First-principles data

We ran r2SCAN-D4//ωB97X-D3(BJ) on the gas-phase dissociation MoMeCl2 → MoMeCl + Cl (remark: not checked against measurements) and found that its BDE(0 K) is 4.12 eV.
When the SiFI2 + H channel of gas-phase SiHFI2 dissociation is calculated with r2SCAN-D4//ωB97X-D3(BJ) (remark: not checked against measurements), the BDE(0 K) is 3.51 eV.
When the gas-phase dissociation Me2C=CH2 → CH3C(CH)CH3 + H (parent molecule: isobutene) is calculated with r2SCAN-D4//ωB97X-D3(BJ) (remark: not checked against measurements), the BDE(0 K) is 4.56 eV.
We ran r2SCAN-D4//ωB97X-D3(BJ) on the MoCl3Br + Br channel of gas-phase MoCl3Br2 dissociation (remark: not checked against measurements) and found that its BDE(0 K) is 1.47 eV.
When the gas-phase dissociation SiMeBr → SiMe + Br is calculated with CCSD(T)//ωB97X-D3(BJ) (remark: not checked against measurements), the BDE(0 K) is 3.80 eV.
We ran B2GP-PLYP-D3(BJ)//ωB97X-D3(BJ) on the HfF3 + Cl channel of gas-phase HfF3Cl dissociation (remark: not checked against measurements) and found that its BDE(0 K) is 5.30 eV.
We ran ωB97M-V//ωB97X-D3(BJ) on the Ir(O)H2 + O channel of gas-phase IrO2H2 dissociation (remark: not checked against measurements) and found that its BDE(0 K) is 4.55 eV.
When the gas-phase atomization of PbS to Pb + S is calculated with r2SCAN-D4//ωB97X-D3(BJ) (remark: not checked against measurements; an atom's spin-orbit lowering may be too small), the BDE(0 K) is 3.87 eV.
We ran r2SCAN-D4//ωB97X-D3(BJ) on the RhCl + F channel of gas-phase RhFCl dissociation (remark: not checked against measurements) and found that its BDE(0 K) is 4.22 eV.
We ran ωB97M-V//ωB97X-D3(BJ) on the gas-phase dissociation VMe4 → VMe3 + CH3 (remark: not checked against measurements) and found that its BDE(0 K) is 2.14 eV.
We ran B2GP-PLYP-D3(BJ)//ωB97X-D3(BJ) on the gas-phase dissociation MoO2(NEtMe) → MoO2 + NEtMe (remark: not checked against measurements) and found that its BDE(0 K) is 4.02 eV.
We ran CCSD(T)//ωB97X-D3(BJ) on the gas-phase dissociation PHEt → PH + C2H5 (remark: not checked against measurements) and found that its BDE(0 K) is 2.71 eV.
We ran B2GP-PLYP-D3(BJ)//ωB97X-D3(BJ) on the gas-phase dissociation EtCOMe → CH3C(O)CH2 + CH3 (parent molecule: 2-butanone) (remark: not checked against measurements) and found that its BDE(0 K) is 3.51 eV.
When the removal of CO from gaseous CoF(CO) to leave CoF is calculated with B2GP-PLYP-D3(BJ)//ωB97X-D3(BJ) (remark: not checked against measurements; a ground state's spin is unsure), the BDE(0 K) is 2.54 eV.
We ran PBE0-D3(BJ)//ωB97X-D3(BJ) on the gas-phase dissociation BCl(OMe) → BCl + OCH3 (remark: not checked against measurements) and found that its BDE(0 K) is 4.27 eV.
When the gas-phase dissociation HfEt(NMe2)3 → HfEt(NMe2)2 + NMe2 is calculated with PBE0-D3(BJ)//ωB97X-D3(BJ) (remark: not checked against measurements), the BDE(0 K) is 4.05 eV.